{"compound": "Bi2S3", "space_group": "Pccn", "method": "r²SCAN", "first-shell Bi bond distance (max.) [Å]": 3.515}